First-principles data

Q: What does r²SCAN molecular dynamics give for one impact of a neutral 50 eV Xe atom on fluorinated m-HfO2(-111) (18.3 F/nm²) (θ = 0°, impact point 0.1 Å from the uppermost Hf atom, impact parameter 0.54 Å to an F at +1.8 Å and 0.10 Å to an Hf at 0 Å relative to the top, Ts = 0 K, depth positive below the highest host atom, negative above) (remark: one trajectory, not a mean)?
A: The instantaneous separation r between the projectile and its nearest neighbour at 1.3 fs is 3.58 Å, the instantaneous separation r between the projectile and its nearest neighbour at 8.9 fs is 2.94 Å, the instantaneous separation r between the projectile and its nearest neighbour at 16.5 fs is 2.32 Å, the instantaneous separation r between the projectile and its nearest neighbour at 24.3 fs is 1.84 Å, the instantaneous separation r between the projectile and its nearest neighbour at 33.9 fs is 1.92 Å and the instantaneous separation r between the projectile and its nearest neighbour at 44.3 fs is 2.20 Å.